Compound; Space group; Theory; Calculated electronic band gap [eV]
BeTiGeO₅; Pnma; HSE06 hybrid DFT; 4.11